Simulation summary

r2SCAN gives the (110) surface plane of Hf24LiSi15 (Imm2, No. 44) an E_surf of 2.11 J/m². r2SCAN gives the (114) surface plane of MoNb3 (P4/mmm, No. 123) an E_surf of 2.75 J/m². r2SCAN predicts that the (100) surface plane of tetragonal TaGdBa2O6 has an E_surf of 1.14 J/m². r2SCAN predicts that the (102) surface plane of AlGa3P4 (I-42m, No. 121) has an E_surf of 0.95 J/m². r2SCAN gives the (111) surface plane of Cu5Si2 (C2/m, No. 12) an E_surf of 1.12 J/m². r2SCAN predicts that the (211) surface of Ti4As3 (I-43d) has an E_surf of 1.45 J/m². r2SCAN predicts that the (112) surface plane of Ir2Sm2Ge (Immm, No. 71) has an E_surf of 1.16 J/m². r2SCAN predicts that the (01-12) surface of Mg2RuZn3 (R-3m) has an E_surf of 1.46 J/m².